r2SCAN meta-GGA gives Au4CdP12 (space group P21/c, no. 14) a magnetization M of 0.00 μB/atom.